DFT (r2SCAN) predicts that NaRh(CO₃)₂ (#148) has an elastic constant (C11) of 207 GPa, an elastic constant (C12) of 57.9 GPa, an elastic constant (C13) of 46.5 GPa, an elastic constant (C33) of 73.8 GPa, an elastic constant (C44) of 32.3 GPa and an elastic constant (C14) of 17.9 GPa. DFT (r2SCAN) predicts that Ti₃SnO₈ (#3) has an elastic constant (C11) of 321 GPa, an elastic constant (C12) of 169 GPa, an elastic constant (C13) of 175 GPa, an elastic constant (C22) of 309 GPa, an elastic constant (C23) of 136 GPa and an elastic constant (C33) of 375 GPa. r²SCAN+rVV10 gives C₂H₁₀AlB₅N₂O₁₀ (#7) an elastic constant (C46) of 1.8 GPa. DFT (r2SCAN) gives Y₂HfTaN₄ (#10) an elastic constant (C46) of 28.5 GPa. r²SCAN+rVV10 gives C₆H₈CdClO₃P (#15) an elastic constant (C11) of 42.3 GPa, an elastic constant (C12) of 16.0 GPa, an elastic constant (C13) of 17.0 GPa, an elastic constant (C22) of 48.1 GPa, an elastic constant (C23) of 18.3 GPa and an elastic constant (C33) of 34.0 GPa. r²SCAN+rVV10 predicts that RbTlSiS₃ (#12) has an elastic constant (C46) of 1.2 GPa. DFT (r2SCAN) predicts that Mg₂Ru₅GaB₂ (#26) has an elastic constant (C44) of 72.6 GPa, an elastic constant (C55) of 103 GPa and an elastic constant (C66) of 99.8 GPa. DFT (r2SCAN) gives TmNiSn (#62) an elastic constant (C44) of 49.2 GPa, an elastic constant (C55) of 54.1 GPa and an elastic constant (C66) of 52.0 GPa. r²SCAN+rVV10 gives (O₂)BiF₆ (#2) an elastic constant (C45) of 1.6 GPa, an elastic constant (C46) of -0.6 GPa and an elastic constant (C56) of -5.5 GPa. r²SCAN+rVV10 predicts that C18H36N8O8S2 (P-1) has an elastic constant (C45) of 15.7 GPa, an elastic constant (C46) of -15.7 GPa and an elastic constant (C56) of -6.4 GPa. DFT (r2SCAN) gives La2AgGa (P4/mmm) an elastic constant (C11) of 83.0 GPa, an elastic constant (C12) of 32.3 GPa, an elastic constant (C13) of 46.3 GPa, an elastic constant (C33) of 67.7 GPa, an elastic constant (C44) of 27.5 GPa and an elastic constant (C66) of 11.6 GPa. r²SCAN+rVV10 gives Ge₃SbSe₆ (#11) an elastic constant (C11) of 38.8 GPa, an elastic constant (C12) of 20.8 GPa, an elastic constant (C13) of 16.2 GPa, an elastic constant (C22) of 97.7 GPa, an elastic constant (C23) of 16.0 GPa and an elastic constant (C33) of 21.0 GPa. DFT (r2SCAN) gives Ba₈Al (#139) an elastic constant (C11) of 10.8 GPa, an elastic constant (C12) of 7.7 GPa, an elastic constant (C13) of 6.9 GPa, an elastic constant (C33) of 18.9 GPa, an elastic constant (C44) of 9.5 GPa and an elastic constant (C66) of 8.4 GPa. DFT (r2SCAN) predicts that Ba₂MgAg₂ (#12) has an elastic constant (C44) of 13.7 GPa, an elastic constant (C55) of 10.9 GPa, an elastic constant (C66) of 15.1 GPa, an elastic constant (C15) of -1.4 GPa, an elastic constant (C25) of 0.5 GPa and an elastic constant (C35) of -3.6 GPa. r²SCAN+rVV10 gives C₈H₈NO₉Pr (#2) an elastic constant (C11) of 46.1 GPa, an elastic constant (C12) of 30.8 GPa, an elastic constant (C13) of 19.9 GPa, an elastic constant (C22) of 65.6 GPa, an elastic constant (C23) of 17.0 GPa and an elastic constant (C33) of 62.6 GPa. r²SCAN+rVV10 predicts that Nb₂F₁₃ (#2) has an elastic constant (C24) of 4.3 GPa, an elastic constant (C25) of 0.4 GPa, an elastic constant (C26) of -4.1 GPa, an elastic constant (C34) of 3.8 GPa, an elastic constant (C35) of -3.8 GPa and an elastic constant (C36) of 6.5 GPa. r²SCAN+rVV10 gives In2ThBr6 (C2/c) an elastic constant (C46) of -2.6 GPa. DFT (r2SCAN) gives Ag₃SbS₃ (silver orthothioantimonite) (#14) an elastic constant (C11) of 34.5 GPa, an elastic constant (C12) of 23.0 GPa, an elastic constant (C13) of 25.2 GPa, an elastic constant (C22) of 46.3 GPa, an elastic constant (C23) of 23.0 GPa and an elastic constant (C33) of 44.4 GPa. r²SCAN+rVV10 gives NbAsO₄ (#2) an elastic constant (C44) of 20.3 GPa, an elastic constant (C55) of 13.1 GPa, an elastic constant (C66) of 74.6 GPa, an elastic constant (C14) of 4.2 GPa, an elastic constant (C15) of -1.2 GPa and an elastic constant (C16) of 17.6 GPa. DFT (r2SCAN) predicts that Sr₂LaTaO₆ (#12) has an elastic constant (C11) of 229 GPa, an elastic constant (C12) of 63.2 GPa, an elastic constant (C13) of 104 GPa, an elastic constant (C22) of 207 GPa, an elastic constant (C23) of 114 GPa and an elastic constant (C33) of 224 GPa. r²SCAN+U predicts that Sr₂Mn(BO₃)₂ (#12) has an elastic constant (C11) of 215 GPa, an elastic constant (C12) of 74.2 GPa, an elastic constant (C13) of 60.5 GPa, an elastic constant (C22) of 256 GPa, an elastic constant (C23) of 57.6 GPa and an elastic constant (C33) of 141 GPa. r²SCAN+rVV10 gives LiBaP (#187) an elastic constant (C11) of 85.6 GPa, an elastic constant (C12) of 24.5 GPa, an elastic constant (C13) of 14.8 GPa, an elastic constant (C33) of 94.1 GPa and an elastic constant (C44) of 20.1 GPa. DFT (r2SCAN) gives SrBi₂IrO₆ (#14) an elastic constant (C44) of 27.8 GPa, an elastic constant (C55) of 50.4 GPa, an elastic constant (C66) of 35.2 GPa, an elastic constant (C15) of -13.9 GPa, an elastic constant (C25) of -0.7 GPa and an elastic constant (C35) of -15.4 GPa. DFT (r2SCAN) gives Rh4Sn3Ge (Pm) an elastic constant (C11) of 262 GPa, an elastic constant (C12) of 128 GPa, an elastic constant (C13) of 111 GPa, an elastic constant (C22) of 159 GPa, an elastic constant (C23) of 113 GPa and an elastic constant (C33) of 151 GPa. DFT (r2SCAN) predicts that La₆Ru₂Ga (#12) has an elastic constant (C11) of 44.1 GPa, an elastic constant (C12) of 42.9 GPa, an elastic constant (C13) of 18.6 GPa, an elastic constant (C22) of 56.6 GPa, an elastic constant (C23) of 26.6 GPa and an elastic constant (C33) of 71.1 GPa. r²SCAN+rVV10 gives BaSrMgBi₂ (#36) an elastic constant (C44) of 14.4 GPa, an elastic constant (C55) of 25.4 GPa and an elastic constant (C66) of 32.4 GPa. DFT (r2SCAN) gives CsNH2SO3 (P21/c) an elastic constant (C46) of -1.0 GPa. DFT (r2SCAN) gives alpha-LiUO₂(AsO₄) (#2) an elastic constant (C11) of 78.0 GPa, an elastic constant (C12) of 30.3 GPa, an elastic constant (C13) of 48.1 GPa, an elastic constant (C22) of 69.2 GPa, an elastic constant (C23) of 44.9 GPa and an elastic constant (C33) of 94.0 GPa. DFT (r2SCAN) gives Y2(CO3)3 (I213) an elastic constant (C11) of 150 GPa, an elastic constant (C12) of 28.1 GPa and an elastic constant (C44) of 19.0 GPa. r²SCAN+rVV10 gives C₂H₉N₄NaO₃S (#2) an elastic constant (C24) of 1.3 GPa, an elastic constant (C25) of 2.3 GPa, an elastic constant (C26) of -2.1 GPa, an elastic constant (C34) of 0.8 GPa, an elastic constant (C35) of 5.8 GPa and an elastic constant (C36) of 0.2 GPa. DFT (r2SCAN) gives LaNi2Al5 (Immm) an elastic constant (C44) of 58.7 GPa, an elastic constant (C55) of 70.9 GPa and an elastic constant (C66) of 91.8 GPa. r²SCAN+rVV10 predicts that GeS (germanium(II) sulfide) (#11) has an elastic constant (C11) of 50.3 GPa, an elastic constant (C12) of 15.0 GPa, an elastic constant (C13) of 11.3 GPa, an elastic constant (C22) of 119 GPa, an elastic constant (C23) of 8.1 GPa and an elastic constant (C33) of 40.9 GPa.